{"formula": "orthorhombic Cd3ZnPbSeTe4", "sg": "C222, No. 21", "case": "lattice fixed to that of Cd3ZnHgSeTe4", "xc": "rSCAN", "remark": "doubtful", "hole effective mass (harmonic mean over directions) [mₑ]": 0.500}
{"formula": "WMoSe3Te", "case": "ultrathin sheet", "xc": "GGA-PBEsol", "hole effective mass (harmonic mean over directions) [mₑ]": 0.580}
{"formula": "GeSi4C5", "sg": "I-4m2", "case": "on the lattice of SnSi4C5", "xc": "GGA-PBEsol", "hole effective mass (harmonic mean over directions) [mₑ]": 0.454}
{"formula": "rhombohedral Sc2Ga2AlN5", "sg": "R3m, No. 160", "xc": "r2SCAN+rVV10", "hole effective mass (harmonic mean over directions) [mₑ]": 0.678}
{"formula": "monoclinic Pb4SSeTe2", "sg": "P2/m, No. 10", "xc": "GGA-PBE", "remark": "doubtful", "hole effective mass (harmonic mean over directions) [mₑ]": 0.132}
{"formula": "orthorhombic Ca2In2O5", "sg": "Ima2, No. 46", "case": "(001) in-plane biaxial strain of -0.5%", "xc": "GGA-PBE", "remark": "doubtful", "hole effective mass (harmonic mean over directions) [mₑ]": 0.914}
{"formula": "rhombohedral Zn2SnGeO6", "sg": "R3, No. 146", "case": "uniaxial strain ε = +3% along [0001]", "xc": "PBEsol+D3(BJ)", "remark": "doubtful", "hole effective mass (harmonic mean over directions) [mₑ]": 2.191}
{"formula": "triclinic InGaAl2Sb4", "sg": "P1, No. 1", "case": "P1 configuration, 58% heteroatomic pairs", "xc": "GGA-PBE", "hole effective mass (harmonic mean over directions) [mₑ]": 0.099}
{"formula": "rhombohedral Mg2PBr", "sg": "R3m, No. 160", "xc": "GGA-PBE", "remark": "doubtful", "hole effective mass (harmonic mean over directions) [mₑ]": 0.389}
{"formula": "rhombohedral Li7NbO6", "sg": "R3, No. 146", "xc": "GGA-PBEsol", "hole effective mass (harmonic mean over directions) [mₑ]": 1.183}
{"formula": "HfSi2GeO8", "sg": "Cm", "xc": "GGA-PBE", "hole effective mass (harmonic mean over directions) [mₑ]": 4.108}
{"formula": "zinc-blende CdTe", "sg": "F-43m", "case": "-1.2% uniaxial strain along [110]", "measured": "unstrained CdTe (zincblende, F-43m): hole mass = 0.66 m_e (77 K)", "xc": "GGA-PBE", "hole effective mass (harmonic mean over directions) [mₑ]": 0.152, "E_strained − E_unstrained [meV per atom]": 0.684, "tension-positive uniaxial stress [GPa]": -0.470}
{"formula": "KF", "sg": "Fm-3m", "case": "at 4 GPa", "xc": "MS2", "remark": "doubtful", "hole effective mass (harmonic mean over directions) [mₑ]": 2.620}
{"formula": "monoclinic MgCd3Zn3O7", "sg": "Cm, No. 8", "case": "uniaxial strain ∥ [001]: +1.6%, transverse dimensions constant", "xc": "revPBE+D3", "remark": "doubtful", "hole effective mass (harmonic mean over directions) [mₑ]": 0.377}
{"formula": "Al2PAs", "sg": "R3m", "xc": "PBE+SOC", "hole effective mass (harmonic mean over directions) [mₑ]": 0.297}
{"formula": "trigonal Ti3GeO8", "sg": "P3m1, No. 156", "case": "(11-20) in-plane biaxial strain of +2%", "xc": "GFN1-xTB (tight binding)", "hole effective mass (harmonic mean over directions) [mₑ]": 2.344, "E_strained − E_unstrained [meV per atom]": 4.966, "⟨σ_∥⟩ (tension positive) [GPa]": 1.958}